Formula & System & Method & Remark & C_Q(⁷¹Ga) [MHz] & Electric field gradient asymmetry parameter \\
\hline
low-density amorphous InGaZnO$_{4}$ (5.53 g/cm³) & Ga atom (neighbours O at 1.80, 1.89 and 1.90 Å; H at 1.58 Å; nearest metal In at 3.05 Å; 1.58 Å from the defect) at an O vacancy holding one H (charge +1; as H on metal; the missing O was bonded to 1 In, 2 Ga and 1 Zn; nearest metals Ga at 1.7 Å, In at 2.5 Å, Ga at 2.6 Å, Zn at 2.7 Å and Ga at 3.4 Å) & HSE06 on r2SCAN geometries & such values missed their lab check; a learned potential made the glass & -26.6 & 0.31 \\